Calculated properties

C28H30O2S2 in P-1 (at 2 GPa) was studied in rVV10, where its harmonic average of the effective mass of holes over crystal directions equals 1.701 mₑ.